Calculated properties

DFT-PBEsol predicts that cubic Rb (space group Im-3m, cubic) has a density of states within about 0.2 eV of the Fermi level of 0.896 states/eV per atom and a mean Fermi velocity of 7.298 10⁵ m/s.

rVV10 predicts that rhombohedral GaBNSb (space group R3m, rhombohedral) has a density of states within about 0.2 eV of the Fermi level of 0.132 states/eV per atom.

PBE+D3(BJ) predicts that trigonal TaMoS2Te2 (space group P3m1, trigonal) (+2.4% biaxial strain in the (0001) plane) has a density of states within about 0.2 eV of the Fermi level of 0.548 states/eV per atom, an energy relative to the unstrained cell of 13.41 meV/atom and a mean in-plane stress, positive in tension of 4.354 GPa.

DFT-PBE gives orthorhombic Pt2PbSi (space group Pmc21, orthorhombic) (on the lattice of Pt2GeSi) a density of states within about 0.2 eV of the Fermi level of 0.222 states/eV per atom.

DFT-PBEsol predicts that tetragonal Mn3Al (space group I4/mmm, tetragonal) (-1% biaxial strain in the (001) plane) has a density of states within about 0.2 eV of the Fermi level of 0.963 states/eV per atom, a mean Fermi velocity of 2.598 10⁵ m/s, a spin polarisation near the Fermi level of -46.83 %, a largest spin moment on one atom of 2.406 μB, an energy relative to the unstrained cell of 0.931 meV/atom and a mean in-plane stress, positive in tension of -1.252 GPa.

DFT-PBE gives Lu3ZrS4 (space group Pm-3m) (remark: doubtful) a density of states within about 0.2 eV of the Fermi level of 0.585 states/eV per atom.

DFT-PBE gives tetragonal IrCu2 (space group I4/mmm, tetragonal) a density of states within about 0.2 eV of the Fermi level of 0.878 states/eV per atom and a mean Fermi velocity of 3.753 10⁵ m/s.

DFT-r2SCAN predicts that AgCu (space group P3m1) has a density of states within about 0.2 eV of the Fermi level of 0.273 states/eV per atom and a mean Fermi velocity of 11.87 10⁵ m/s.

DFT-PBEsol predicts that CuMg4As3 (space group P-6m2) has a density of states within about 0.2 eV of the Fermi level of 0.171 states/eV per atom.

DFT-r2SCAN gives orthorhombic CoPdBiAs (space group Pmm2, orthorhombic) a density of states within about 0.2 eV of the Fermi level of 0.687 states/eV per atom.

DFT-r2SCAN predicts that face-centered cubic Pd has a density of states within about 0.2 eV of the Fermi level of 2.147 states/eV per atom and a mean Fermi velocity of 2.791 10⁵ m/s.

DFT-PBE gives monoclinic Cu3GeO4 (space group Cm, monoclinic) a density of states within about 0.2 eV of the Fermi level of 0.516 states/eV per atom.

PW91 gives cubic NbMn2Al (space group Fm-3m, cubic) a density of states within about 0.2 eV of the Fermi level of 0.765 states/eV per atom, a mean Fermi velocity of 2.274 10⁵ m/s, a spin polarisation near the Fermi level of -96.60 % and a largest spin moment on one atom of 1.167 μB.

DFT (LDA) gives AuCuSn2 (space group P-3m1) (+1.5% uniaxial strain along [0001]) a density of states within about 0.2 eV of the Fermi level of 0.317 states/eV per atom, a mean Fermi velocity of 11.39 10⁵ m/s and a uniaxial stress, positive in tension of 2.134 GPa.

DFT-PBEsol predicts that trigonal Ge3Sn2C3 (space group P3m1, trigonal) (at 2 GPa) has a density of states within about 0.2 eV of the Fermi level of 0.310 states/eV per atom.

DFT (LDA) gives B2 NiTi (space group Pm-3m) a density of states within about 0.2 eV of the Fermi level of 1.310 states/eV per atom and a mean Fermi velocity of 3.607 10⁵ m/s.

DFT-r2SCAN predicts that tetragonal MnCoNiAl (space group P4mm, tetragonal) (+2.25% shear strain between [110] and [001]) has a density of states within about 0.2 eV of the Fermi level of 0.348 states/eV per atom, a mean Fermi velocity of 4.563 10⁵ m/s, a spin polarisation near the Fermi level of 16.03 % and a largest spin moment on one atom of 3.456 μB.

DFT-PBE predicts that α-Sn (+1% biaxial strain in the (001) plane, other dimensions held) has a density of states within about 0.2 eV of the Fermi level of 0.097 states/eV per atom, an energy relative to the unstrained cell of 1.535 meV/atom and a mean in-plane stress, positive in tension of 0.747 GPa.

DFT (LDA) gives MAX-phase Hf2AlC a density of states within about 0.2 eV of the Fermi level of 0.300 states/eV per atom.

LAK predicts that tetragonal Cd4CI4 (space group I4/mmm, tetragonal) (remark: doubtful) has a density of states within about 0.2 eV of the Fermi level of 0.041 states/eV per atom.

DFT-PBE gives trigonal AgGaO2 (space group P3m1, trigonal) (remark: doubtful) a density of states within about 0.2 eV of the Fermi level of 0.200 states/eV per atom.

LAK predicts that TiIrO4 (space group Cmmm) (+5.4% shear strain between [010] and [100]) has a density of states within about 0.2 eV of the Fermi level of 0.389 states/eV per atom.

DFT-r2SCAN predicts that ω-Ti has a density of states within about 0.2 eV of the Fermi level of 0.756 states/eV per atom.

DFT-PBEsol predicts that tetragonal Na2MnNiO4 (space group I-4m2, tetragonal) (-2.4% biaxial strain in the (100) plane) has a density of states within about 0.2 eV of the Fermi level of 0.255 states/eV per atom, a spin polarisation near the Fermi level of 23.98 %, a largest spin moment on one atom of 3.248 μB, an energy relative to the unstrained cell of 10.12 meV/atom and a mean in-plane stress, positive in tension of -7.077 GPa.

r2SCAN+rVV10 predicts that tetragonal PbGeO2Te (space group I4mm, tetragonal) (on the lattice of PbSnO2Te) has a density of states within about 0.2 eV of the Fermi level of 0.527 states/eV per atom.

DFT-r2SCAN predicts that trigonal Ga2AlP3 (space group P-3m1, trigonal) has a density of states within about 0.2 eV of the Fermi level of 0.456 states/eV per atom.

MS2 gives cubic VC a density of states within about 0.2 eV of the Fermi level of 0.542 states/eV per atom and a mean Fermi velocity of 4.850 10⁵ m/s.

optB88-vdW gives cubic TiB (on the lattice of TiC) a density of states within about 0.2 eV of the Fermi level of 0.515 states/eV per atom and a mean Fermi velocity of 6.385 10⁵ m/s.

DFT-PBEsol predicts that MoAg (space group Cmmm) (-1% uniaxial strain along [001]) has a density of states within about 0.2 eV of the Fermi level of 0.729 states/eV per atom.

DFT-PBE predicts that monoclinic Pt3PdSi4 (space group Pm, monoclinic) (-1.2% biaxial strain in the (100) plane) has a density of states within about 0.2 eV of the Fermi level of 0.237 states/eV per atom, an energy relative to the unstrained cell of 3.824 meV/atom and a mean in-plane stress, positive in tension of -3.373 GPa.

DFT-PBE gives TiTa2NbC4 (space group P2/m) (+1.6% uniaxial strain along [010]) a density of states within about 0.2 eV of the Fermi level of 0.334 states/eV per atom, an energy relative to the unstrained cell of 4.377 meV/atom and a uniaxial stress, positive in tension of 7.742 GPa.

LAK gives orthorhombic TiNiSi4 (space group Amm2, orthorhombic) (remark: doubtful: the average over energy may be far from the value at the Fermi level itself, and can even change the other way) a density of states within about 0.2 eV of the Fermi level of 0.503 states/eV per atom.